Compound	Symmetry	Method	Calculated smallest direct gap [eV]
CO2	P42/mnm	GLLB-SC	11.62